Calculated properties

We ran r2SCAN on potassium magnesium vanadate in Pnma, no. 62 and found that its calculated smallest valence-to-conduction band separation at the same k-point is 3.95 eV.
We ran r2SCAN on Li2ZrN2 in P-3m1 (element: Li) and found that its binding energy of the most weakly bound Li atom is 2.56 eV, its deintercalation potential of the least strongly bound Li atom is 2.56 V, its V(pristine) − V(with one vacancy) for the most weakly bound Li atom is 0.8 Å3 and its change in total magnetic moment of the cell on removing one Li atom is 0.84 μB.
When CsZr₂Te₃ in P-6m2, no. 187 is calculated with PBEsol, the E_form is -0.93 eV atom⁻¹.
We ran r2SCAN on Li₃AlSe₃ in P1, no. 1 and found that its magnetic moment per atom is 0.00 μB per atom.
We ran PBE on the point defect Hᵢ in Ni₃CuAl₄ in Im-3m, no. 229 and found that its interstitial hydrogen binding energy is -0.77 eV, its relaxation volume of one H interstitial is 3.3 Å3 and its change in total magnetic moment of the cell on adding one H atom is 0.00 μB.
When the +0.5%-strained heterostructure on GaN with the barrier sequence (AlN)_11(GaN)_2, a top contact of NbC and In incorporated in channel plane 5 is calculated with PBE (remark: planes in order from the GaN), the n_s is 18.3 10¹²/cm², the min. buckling of a nitride atomic layer is 0.57 Å, the depth of the 2DEG is 9.92 Å and the sub-band separation is 0.863 eV.
When Pr2FeAl4Si2 in I4/mmm is calculated with LDA (remark: 4f moments left out), the magnetic moment per atom is 0.00 μB per atom.
When a surface of HO–Si–O–Si–CN dimers strained by +0.5% is calculated with r2SCAN ΔSCF with a full core hole, the core-level shift (CLS) of N 1s is -0.86 eV, the Si 2p core-level shift of the left atom is 1.33 eV and the Si 2p binding energy shift of the right atom is 1.54 eV.